Compound & Space group & Method & Remark & ΔE$_{mix}$ vs. Im-3m V and Im-3m Cr [meV/atom] \\
\hline
V$_3$Cr & Fm-3m & MACE-MPA-0 (machine-learned potential) & - & -36.61 \\
VCr & Pm-3m & vdW-DF-cx & doubtful: it includes the strain energy of another functional's geometry & -86.48 \\